Simulation summary

VFe2B4 (No. 71) | r2SCAN | DOS(E_F) 0.38 per eV per atom
Gd(NO3)3 (P21/c) | r2SCAN+rVV10 shifted to the HSE06 gap | n_b(589 nm) 1.68 | real part of the refractive index at 589 nm with the electric field 36° off the a axis 1.69 | index of refraction at 589 nm for light polarized 39° from the c-axis 1.81